DFT results

formula  space group  system  theory  remark  result  measured
LaNiBi  P6_3/mmc  Sb at the Bi position (SbBi), sublattice concentration 1/12  r2SCAN+rVV10  -  energy of substitution -0.80 eV  -
Sb3AsS6  -  I substituting for S (site 4 of 6) in a sheet, 1 in 18  HSE  doubtful: it relaxed to a cell whose proportions differ from the given one's by over 8%  work function 4.56 eV  -
Ta2NbC3  P-3m1  neutral Nb-site vacancy (VNb), pure-element reservoirs, 48-atom supercell  r²SCAN  doubtful  E_form 4.28 eV  -
chromium phosphide  P-6m2  S at the P position (SP), 25% S-doped  PBEsol+DMFT  -  largest local d moment surviving at long times in the paramagnet 0.207 μ_B; largest instantaneous d-electron local moment 1.927 μ_B  -
Cs4HClBr2  P2/m  S at the Cl position (SCl), sublattice concentration 1/4  HSE  -  calculated max. energy gap near E_F 3.267 eV; calculated electronic gap between occupied and empty levels 0.886 eV; total magnetic moment per cell 1 μ_B; maximum local spin moment 0.897 μ_B  -
CsSrCl3  P4/mbm  (100) surface, 7.8 Å film  PET-OMAD-S (machine-learned potential)  -  γ_surf 0.21 J m⁻²  -
(1 0 0) Fe4CoPt3 surface  I4/mmm  9.4 Å slab  r²SCAN  -  γ_surf 2.32 J m⁻²  -
B19′ NiTi  -  -  r²SCAN  -  calculated bandgap 0.00 eV  band gap = 0 eV (martensite, metallic, no gap)